When Mg₃NiO₄ (space group Pm3̄m) (under uniaxial strain of -3% in the [110] direction) is calculated with r2SCAN meta-GGA, the highest zone-centre vibration of the computed cell is 589.5 cm⁻¹, the largest spin moment on one atom is 1.564 μB, the energy relative to the unstrained cell is 8.738 meV/atom and the uniaxial stress, positive in tension is -10.35 GPa.